We ran HSE06 + SOC on the In impurity occupying Si site 4 in atomic plane 2 of an amorphous Ni₀.₅₀(Si,Ge)0.50 contact to Si₀.₅Ge₀.₅ (sample 4, neighbouring atoms: 1 Ni, 2 Ge and 2 Si) and found that its segregation energy from the bulk is -1.01 eV and its shift of the electron barrier is 0.054 eV.